Calculated properties

According to DFT (LDA), B-Ta2O5 (C2/c) has a hole effective mass (harmonic mean over directions) of 3.889 m₀.
At the DFT-PBEsol level, tetragonal RbKNb2O6 (P4/mmm) (uniaxial [001] strain of -1.6%) (remark: doubtful) shows a hole effective mass (harmonic mean over directions) of 1.417 m₀.
At the DFT (LDA) level, HfGeO4 (Cmmm) (-1% biaxial strain in the (001) plane) shows a hole effective mass (harmonic mean over directions) of 1.574 m₀, a ΔE vs. the undeformed cell of 3.210 meV per atom and a mean biaxial stress (tension positive) of -4.479 GPa.
At the LAK level, rhombohedral Cs2CdSeSO6 (R3m) (external pressure of 3 GPa) (remark: doubtful) shows a hole effective mass (harmonic mean over directions) of 2.671 m₀.
According to DFT-PBE, an atomically thin sheet of InGaS2 (constrained to the InGaSe2 lattice) (remark: doubtful) has a hole effective mass (harmonic mean over directions) of 2.312 m₀.
According to PBE+D3, orthorhombic In2GaAlSb4 (Pmm2) has a hole effective mass (harmonic mean over directions) of 0.065 m₀.
According to DFT (LDA), monoclinic ZrSi2N4 (Pm) (uniaxial [010] strain of -3.6%) (remark: doubtful) has a hole effective mass (harmonic mean over directions) of 1.294 m₀.
At the DFT (LDA) level, Ba3SrNb2O9 (P-3m1) (+3% biaxial strain in the (0001) plane) shows a hole effective mass (harmonic mean over directions) of 1.582 m₀, a ΔE vs. the undeformed cell of 15.21 meV per atom and a mean biaxial stress (tension positive) of 5.435 GPa.
At the DFT-PBEsol level, orthorhombic Ba2ZrTiO6 (Pmm2) (uniaxial [001] strain of -0.75%) (remark: doubtful) shows a hole effective mass (harmonic mean over directions) of 1.265 m₀.
At the PBE+D3(BJ) level, SnGe5N8 (R-3m) (-0.8% biaxial strain in the (11-20) plane) (remark: doubtful) shows a hole effective mass (harmonic mean over directions) of 1.025 m₀.
According to DFT-PBE, Pb2HfTiO6 (Pmm2) (+1.6% biaxial strain in the (001) plane, other dimensions held) (remark: doubtful) has a hole effective mass (harmonic mean over directions) of 0.605 m₀.
According to DFT (LDA), cubic K3InCl6 (Fm-3m) (remark: doubtful) has a hole effective mass (harmonic mean over directions) of 1.816 m₀.